First-principles data

Crystal & System & Theory & Remark & Result \\
\hline
S substituting for Ni at the metastable form of the coincidence interface of Si-terminated NiSi2(111) with O-terminated α-quartz SiO2(0001) & areal solute density 1/0.88 nm⁻², commensurate 7:4 surface cells, θ = 19.1°, ε(SiO$_2$) = 2.4%, 2.4% & r2SCAN & not checked against measurements; an idealized interface, with no sites tried inside the SiO2; the partner has distorted; the clean interface may be only metastable; the solute relaxes over 1 Å off that site & energy of the solute at its most stable segregation site minus that on a substitutional site in bulk NiSi$_2$ -4.10 eV \\
(Y, F) co-substituted perovskite SrTiO$_3$ (1 Y on Ti sites and 1 F on O sites per 8 formula units) & lowest-energy configuration found, zero stress, space group P1, pseudocubic axes with a ≤ b ≤ c & r2SCAN+rVV10 & not checked against measurements & a 3.947 Å; cell parameter along the b axis 3.950 Å; unit-cell dimension c 3.965 Å; V$_f$.u. 61.83 Å³; mean interoctahedral B–X–B bond angle 164.0 °; maximum absolute deviation of the lattice angles α, β, γ from 90° 0.2 ° \\